[DFT-HSE06] In2SiO5 [Pnnm]: net magnetic moment = 0.00 μB per atom